Relaxed structures from a DFT study of interstitial Al at the C core of the Lomer edge dislocation in SiC (F-43m)

They can include metastable forms and reference structures, such as a clean host or a free molecule. Learned potentials proposed many of the starting structures, and made any amorphous part.

The defect in the dipole's cell (AlC280Si280, charge +2, net moment 1 μB), relaxed in r2SCAN:
561
Lattice="15.3561 -15.482 -1.5404 15.3562 15.482 1.5401 0 0 12.3218" pbc="T T T"
Si 15.334 -13.821 0.002
C 13.927 -12.658 0
C 16.978 -12.725 0
Si 15.752 -9.399 0
Si 18.832 -9.44 -0.001
Si 12.741 -9.325 0.001
Si 9.732 -9.213 0.002
C 14.277 -8.272 0
C 17.315 -8.304 -0.001
C 20.436 -8.345 -0.001
C 8.19 -8.207 0
C 11.271 -8.218 0
Si 6.655 -5.168 0
Si 9.726 -5.168 0
Si 12.73 -5.078 0
Si 15.722 -4.993 0
Si 18.812 -4.944 -0.004
Si 21.972 -4.868 -0.013
Si 25.174 -4.911 0.011
C 8.19 -4.183 0
C 5.187 -4.065 0
C 11.194 -4.065 0
C 14.156 -3.91 -0.001
C 17.202 -3.858 -0.002
C 20.335 -3.769 -0.01
C 26.797 -3.803 0.002
C 23.609 -3.71 0.01
Si 7.04 -1.043 -0.001
Si 9.335 -1.043 -0.001
Si 4.192 -0.679 0
Si 12.181 -0.678 0
Si 1.154 -0.584 0
Si 15.213 -0.579 0
Si 18.272 -0.503 0.005
Si 28.79 -0.522 0.002
Si 25.682 -0.384 0.032
Si 21.289 -0.309 0.079
C 15.079 -14.909 1.54
Si 14.084 -11.568 1.541
Si 17.132 -11.631 1.54
C 18.765 -10.557 1.539
C 15.669 -10.493 1.54
C 12.677 -10.389 1.537
Si 8.191 -7.19 1.541
Si 11.272 -7.195 1.541
Si 14.285 -7.202 1.54
Si 17.323 -7.192 1.538
Si 20.436 -7.195 1.537
Si 23.549 -7.203 1.539
C 6.646 -6.186 1.54
C 9.735 -6.186 1.54
C 12.775 -6.127 1.541
C 15.784 -6.086 1.54
C 18.866 -6.068 1.537
C 21.995 -6.016 1.533
Si 8.189 -3.178 1.54
Si 5.257 -3.021 1.54
Si 11.121 -3.021 1.54
Si 14.028 -2.824 1.54
Si 17.073 -2.76 1.54
Si 20.222 -2.67 1.542
Si 26.875 -2.683 1.543
Si 23.563 -2.529 1.526
C 6.774 -2.051 1.54
C 9.603 -2.051 1.54
C 3.939 -1.76 1.54
C 12.438 -1.759 1.539
C 15.449 -1.668 1.539
C 18.532 -1.603 1.537
C 28.555 -1.615 1.539
C 21.717 -1.46 1.531
C 25.357 -1.482 1.538
Si 6.242 1.436 1.54
Si 10.131 1.436 1.54
Si 3.061 1.598 1.541
Si 13.309 1.6 1.541
Si 16.386 1.672 1.545
Si 27.676 1.756 1.55
C 8.187 2.411 1.54
C 4.787 2.657 1.54
C 11.586 2.658 1.54
C 14.746 2.761 1.541
C 17.784 2.846 1.549
C 20.69 3.038 1.537
C 26.384 3.021 1.531
C 23.542 3.284 1.517
Si 6.625 5.95 1.54
Si 9.755 5.947 1.54
Si 12.905 6.038 1.541
Si 15.981 6.086 1.542
Si 18.991 6.163 1.544
Si 22.004 6.272 1.543
C 8.192 7.119 1.54
C 11.306 7.128 1.541
C 14.421 7.175 1.541
C 17.456 7.213 1.541
C 20.464 7.266 1.541
Si 19.009 10.403 1.541
Si 12.95 10.516 1.544
Si 16.022 10.484 1.541
C 14.545 11.616 1.54
C 17.583 11.57 1.54
Si 19.38 1.791 1.568
Si 22.235 2.077 1.559
Si 24.836 2.058 1.55
Si 15.329 -13.822 3.08
C 13.924 -12.659 3.08
C 16.977 -12.726 3.08
Si 15.751 -9.399 3.079
Si 18.831 -9.438 3.079
Si 12.737 -9.33 3.08
Si 9.728 -9.224 3.08
C 14.274 -8.274 3.08
C 17.315 -8.303 3.079
C 20.435 -8.343 3.078
C 8.191 -8.211 3.08
C 11.267 -8.224 3.08
Si 6.653 -5.166 3.08
Si 9.726 -5.166 3.08
Si 12.731 -5.077 3.08
Si 15.723 -4.992 3.08
Si 18.81 -4.948 3.08
Si 21.962 -4.87 3.076
Si 25.133 -4.877 3.079
C 8.19 -4.182 3.08
C 5.184 -4.064 3.08
C 11.195 -4.064 3.08
C 14.159 -3.909 3.08
C 17.206 -3.859 3.079
C 20.328 -3.786 3.079
C 26.764 -3.794 3.081
C 23.545 -3.674 3.072
Si 7.04 -1.042 3.08
Si 9.336 -1.042 3.08
Si 4.187 -0.679 3.08
Si 12.189 -0.678 3.08
Si 1.142 -0.585 3.08
Si 15.233 -0.582 3.08
Si 18.329 -0.512 3.082
Si 28.756 -0.52 3.082
Si 21.519 -0.367 3.089
Si 25.564 -0.374 3.087
C 5.903 0.377 3.08
C 10.473 0.378 3.08
C 2.808 0.514 3.08
C 13.566 0.516 3.08
C 16.649 0.58 3.079
C 19.739 0.679 3.082
C 27.34 0.665 3.08
C 22.72 1.049 3.073
C 24.36 1.043 3.075
Si 8.187 3.58 3.08
Si 4.913 3.763 3.08
Si 11.462 3.763 3.081
Si 14.597 3.853 3.082
Si 17.639 3.928 3.087
Si 20.603 4.098 3.084
Si 26.481 4.085 3.08
Si 23.545 4.267 3.076
C 6.599 4.79 3.08
C 9.777 4.788 3.08
C 12.967 4.922 3.081
C 16.058 4.996 3.083
C 19.052 5.102 3.08
C 25.072 5.246 3.075
C 22.018 5.25 3.076
Si 11.311 8.27 3.085
Si 14.417 8.283 3.082
Si 17.451 8.281 3.082
Si 20.465 8.289 3.082
C 9.762 9.441 3.088
C 12.88 9.401 3.083
C 15.954 9.394 3.081
C 18.962 9.356 3.081
Si 14.663 12.716 3.081
Si 17.706 12.656 3.08
C 16.283 13.81 3.079
C 15.079 -14.909 4.62
Si 14.084 -11.567 4.618
Si 17.132 -11.631 4.619
C 18.765 -10.556 4.62
C 15.669 -10.492 4.62
C 12.677 -10.389 4.622
Si 8.19 -7.19 4.619
Si 11.272 -7.194 4.618
Si 14.285 -7.202 4.619
Si 17.322 -7.193 4.62
Si 20.434 -7.196 4.62
Si 23.544 -7.2 4.62
C 6.645 -6.185 4.619
C 9.735 -6.185 4.619
C 12.775 -6.126 4.619
C 15.784 -6.086 4.62
C 18.863 -6.071 4.62
C 21.99 -6.02 4.62
Si 8.189 -3.177 4.62
Si 5.256 -3.021 4.62
Si 11.122 -3.02 4.62
Si 14.032 -2.824 4.62
Si 17.081 -2.759 4.62
Si 20.237 -2.667 4.62
Si 26.852 -2.673 4.62
Si 23.546 -2.531 4.62
C 6.774 -2.051 4.62
C 9.604 -2.051 4.62
C 3.936 -1.761 4.62
C 12.441 -1.76 4.62
C 15.455 -1.669 4.62
C 18.545 -1.609 4.62
C 28.543 -1.616 4.62
C 21.757 -1.479 4.62
C 25.331 -1.485 4.62
Si 6.241 1.436 4.62
Si 10.134 1.435 4.62
Si 3.059 1.597 4.62
Si 13.316 1.599 4.62
Si 16.4 1.666 4.62
Si 19.417 1.763 4.62
Si 27.665 1.752 4.62
Si 22.246 2.076 4.62
Si 24.836 2.07 4.62
C 8.187 2.411 4.62
C 4.786 2.657 4.62
C 11.589 2.657 4.62
C 14.753 2.758 4.62
C 17.803 2.833 4.62
C 20.696 3.039 4.62
C 26.388 3.03 4.62
C 23.544 3.3 4.62
Si 9.753 5.948 4.62
Si 6.624 5.951 4.62
Si 12.903 6.039 4.622
Si 15.98 6.088 4.621
Si 18.995 6.16 4.62
Si 22.008 6.262 4.62
C 8.189 7.121 4.62
C 11.303 7.129 4.623
C 14.419 7.176 4.621
C 17.458 7.212 4.62
C 20.468 7.261 4.62
Si 19.004 10.405 4.62
Si 12.928 10.527 4.621
Si 16.012 10.488 4.62
C 14.529 11.618 4.62
C 17.576 11.571 4.62
Si 15.334 -13.821 6.157
C 13.927 -12.658 6.159
C 16.979 -12.725 6.16
Si 15.752 -9.399 6.16
Si 18.832 -9.438 6.16
Si 12.741 -9.325 6.159
Si 9.732 -9.213 6.157
C 14.277 -8.272 6.16
C 17.315 -8.303 6.161
C 20.435 -8.343 6.161
C 8.19 -8.207 6.16
C 11.271 -8.218 6.159
Si 6.653 -5.167 6.16
Si 9.726 -5.167 6.16
Si 12.731 -5.077 6.159
Si 15.723 -4.992 6.16
Si 18.81 -4.948 6.16
Si 21.962 -4.87 6.164
Si 25.133 -4.877 6.161
C 8.19 -4.182 6.16
C 5.184 -4.065 6.16
C 11.195 -4.064 6.16
C 14.158 -3.91 6.16
C 17.206 -3.86 6.16
C 20.329 -3.786 6.161
C 26.764 -3.794 6.159
C 23.545 -3.674 6.167
Si 7.04 -1.042 6.16
Si 9.336 -1.042 6.16
Si 4.187 -0.679 6.16
Si 12.189 -0.678 6.16
Si 1.142 -0.585 6.16
Si 15.233 -0.582 6.16
Si 18.329 -0.512 6.158
Si 28.756 -0.52 6.158
Si 21.519 -0.367 6.151
Si 25.564 -0.375 6.152
C 5.902 0.377 6.16
C 10.473 0.377 6.16
C 2.808 0.514 6.16
C 13.566 0.516 6.16
C 16.649 0.58 6.16
C 19.739 0.679 6.157
C 27.34 0.665 6.159
C 22.72 1.049 6.166
C 24.36 1.043 6.165
Si 8.187 3.58 6.16
Si 4.913 3.764 6.16
Si 11.461 3.762 6.16
Si 14.597 3.853 6.158
Si 17.639 3.928 6.153
Si 20.603 4.098 6.156
Si 26.481 4.085 6.16
Si 23.544 4.267 6.163
C 6.598 4.79 6.16
C 9.776 4.788 6.16
C 12.967 4.921 6.16
C 16.058 4.995 6.157
C 19.051 5.101 6.16
C 22.018 5.25 6.164
C 25.072 5.246 6.165
Si 11.302 8.279 6.16
Si 14.412 8.286 6.16
Si 17.449 8.283 6.159
Si 20.464 8.29 6.159
C 12.872 9.405 6.16
C 15.95 9.396 6.16
C 18.959 9.356 6.159
C 9.745 9.457 6.16
Si 14.653 12.718 6.16
Si 17.702 12.657 6.16
C 16.278 13.809 6.16
C 15.091 -14.907 7.7
Si 14.086 -11.566 7.699
Si 17.133 -11.631 7.7
C 18.765 -10.557 7.7
C 15.67 -10.493 7.7
C 12.681 -10.385 7.7
Si 8.19 -7.189 7.699
Si 11.273 -7.193 7.699
Si 14.286 -7.201 7.7
Si 17.324 -7.192 7.701
Si 20.436 -7.195 7.703
Si 23.549 -7.203 7.701
C 6.645 -6.185 7.7
C 9.735 -6.185 7.7
C 12.776 -6.126 7.7
C 15.784 -6.085 7.7
C 18.866 -6.068 7.703
C 21.995 -6.016 7.707
Si 8.189 -3.178 7.7
Si 5.257 -3.021 7.7
Si 11.121 -3.021 7.7
Si 14.028 -2.825 7.7
Si 17.073 -2.76 7.7
Si 20.222 -2.67 7.698
Si 26.875 -2.683 7.696
Si 23.563 -2.529 7.714
C 6.774 -2.052 7.7
C 9.603 -2.052 7.7
C 3.939 -1.761 7.7
C 12.438 -1.76 7.7
C 15.449 -1.668 7.701
C 18.532 -1.603 7.703
C 28.555 -1.615 7.701
C 21.717 -1.46 7.709
C 25.357 -1.482 7.702
Si 6.242 1.436 7.7
Si 10.131 1.436 7.7
Si 3.061 1.598 7.699
Si 13.309 1.6 7.699
Si 16.386 1.671 7.695
Si 19.38 1.79 7.672
Si 27.676 1.756 7.69
Si 22.235 2.077 7.681
Si 24.836 2.058 7.69
C 8.186 2.411 7.7
C 4.787 2.658 7.7
C 11.586 2.657 7.7
C 14.746 2.761 7.699
C 17.784 2.846 7.691
C 20.69 3.038 7.703
C 26.384 3.021 7.709
C 23.542 3.284 7.723
Si 9.752 5.948 7.7
Si 6.624 5.951 7.7
Si 12.903 6.038 7.698
Si 15.979 6.086 7.698
Si 18.99 6.163 7.696
Si 22.003 6.272 7.697
C 8.189 7.121 7.7
C 11.303 7.129 7.697
C 14.419 7.175 7.699
C 17.455 7.213 7.699
C 20.463 7.266 7.699
Si 19.004 10.405 7.699
Si 12.928 10.526 7.699
Si 16.012 10.488 7.7
C 14.529 11.618 7.7
C 17.576 11.571 7.7
Si 15.338 -13.82 9.241
C 13.929 -12.658 9.241
C 16.98 -12.725 9.24
Si 15.752 -9.399 9.241
Si 18.832 -9.44 9.241
Si 12.741 -9.325 9.24
Si 9.733 -9.211 9.24
C 14.277 -8.271 9.24
C 17.315 -8.304 9.241
C 20.436 -8.345 9.241
C 8.19 -8.207 9.24
C 11.272 -8.218 9.24
Si 6.655 -5.168 9.24
Si 9.726 -5.168 9.24
Si 12.73 -5.078 9.24
Si 15.722 -4.993 9.24
Si 18.812 -4.944 9.244
Si 25.174 -4.911 9.229
C 8.19 -4.183 9.24
C 5.186 -4.065 9.241
C 11.194 -4.064 9.241
C 14.156 -3.91 9.241
C 17.202 -3.858 9.242
C 20.335 -3.769 9.25
C 26.797 -3.803 9.238
C 23.609 -3.71 9.23
Si 7.04 -1.043 9.24
Si 9.335 -1.043 9.24
Si 4.192 -0.679 9.24
Si 12.181 -0.678 9.24
Si 1.154 -0.585 9.24
Si 15.213 -0.58 9.24
Si 18.272 -0.503 9.235
Si 28.79 -0.522 9.237
Si 25.682 -0.384 9.207
Si 21.289 -0.309 9.16
C 5.905 0.378 9.24
C 10.468 0.378 9.241
C 2.813 0.515 9.24
C 13.556 0.519 9.24
C 16.622 0.588 9.239
C 19.656 0.73 9.21
C 27.367 0.67 9.238
Si 8.187 3.58 9.24
Si 4.913 3.764 9.24
Si 11.46 3.763 9.24
Si 14.593 3.854 9.239
Si 17.634 3.93 9.235
Si 20.591 4.113 9.23
Si 26.487 4.097 9.235
Si 23.544 4.296 9.235
C 6.599 4.79 9.241
C 9.776 4.788 9.24
C 12.965 4.923 9.239
C 16.055 4.996 9.239
C 19.043 5.107 9.238
C 22.011 5.26 9.239
C 25.077 5.258 9.239
Si 11.311 8.27 9.236
Si 14.417 8.283 9.238
Si 17.45 8.281 9.239
Si 20.463 8.29 9.239
C 9.762 9.441 9.233
C 12.88 9.4 9.237
C 15.953 9.394 9.239
C 18.96 9.356 9.24
Si 14.663 12.716 9.24
Si 17.706 12.656 9.24
C 16.283 13.81 9.241
Si 21.972 -4.868 9.253
C 22.669 1.041 9.284
C 24.374 1.01 9.287
C 15.091 -14.907 10.782
Si 14.086 -11.566 10.783
Si 17.133 -11.631 10.781
C 18.765 -10.558 10.781
C 15.67 -10.493 10.781
C 12.681 -10.385 10.781
Si 8.191 -7.189 10.782
Si 11.273 -7.193 10.782
Si 14.286 -7.201 10.781
Si 17.323 -7.193 10.781
Si 20.435 -7.199 10.781
Si 23.553 -7.207 10.781
C 6.645 -6.185 10.781
C 9.736 -6.185 10.781
C 12.776 -6.126 10.781
C 15.784 -6.086 10.781
C 18.866 -6.07 10.781
C 21.997 -6.024 10.781
Si 8.189 -3.179 10.781
Si 5.261 -3.022 10.781
Si 11.117 -3.021 10.781
Si 14.018 -2.825 10.781
Si 17.045 -2.757 10.781
Si 23.906 -2.674 10.781
Si 26.985 -2.702 10.781
Si 20.164 -2.634 10.781
C 6.777 -2.052 10.781
C 9.601 -2.051 10.781
C 3.946 -1.76 10.781
C 12.431 -1.759 10.781
C 15.43 -1.665 10.781
C 18.48 -1.591 10.781
C 28.612 -1.614 10.781
C 25.545 -1.484 10.781
C 21.402 -1.229 10.781
Al 23.26 -0.308 10.781
Si 6.243 1.436 10.781
Si 10.129 1.436 10.781
Si 3.063 1.598 10.781
Si 13.305 1.601 10.781
Si 16.377 1.673 10.781
Si 19.372 1.791 10.781
Si 27.68 1.759 10.781
Si 24.847 2.118 10.781
Si 22.214 2.168 10.781
C 8.187 2.411 10.781
C 4.787 2.657 10.781
C 11.584 2.658 10.781
C 14.742 2.763 10.781
C 17.78 2.844 10.781
C 26.4 3.038 10.781
C 20.662 3.062 10.781
C 23.546 3.327 10.781
Si 6.625 5.95 10.781
Si 9.755 5.947 10.781
Si 12.904 6.038 10.78
Si 15.98 6.086 10.78
Si 18.989 6.163 10.781
Si 22.002 6.273 10.781
C 8.192 7.119 10.781
C 11.305 7.128 10.779
C 14.42 7.175 10.78
C 17.455 7.213 10.78
C 20.462 7.266 10.781
Si 19.008 10.403 10.78
Si 12.95 10.516 10.777
Si 16.022 10.484 10.779
C 14.545 11.616 10.78
C 17.583 11.57 10.781
C 5.905 0.378 12.321
C 10.468 0.378 12.321
C 2.813 0.515 12.322
C 13.556 0.519 12.321
C 16.622 0.589 12.322
C 27.367 0.67 12.324
C 22.669 1.041 12.277
C 24.374 1.01 12.274
Si 8.187 3.58 12.321
Si 4.913 3.763 12.321
Si 11.46 3.763 12.322
Si 14.593 3.854 12.322
Si 17.634 3.93 12.326
Si 20.591 4.113 12.332
Si 26.487 4.097 12.326
Si 23.544 4.296 12.326
C 6.599 4.789 12.321
C 9.777 4.788 12.321
C 12.966 4.923 12.322
C 16.056 4.996 12.322
C 19.043 5.108 12.324
C 22.011 5.26 12.322
C 25.078 5.258 12.322
Si 11.315 8.268 12.321
Si 14.42 8.282 12.321
Si 17.452 8.281 12.322
Si 20.464 8.29 12.322
C 9.766 9.442 12.321
C 12.884 9.4 12.321
C 15.956 9.394 12.321
C 18.961 9.356 12.321
Si 14.7 12.712 12.321
Si 17.719 12.655 12.321
C 16.304 13.811 12.321
C 19.656 0.73 12.351
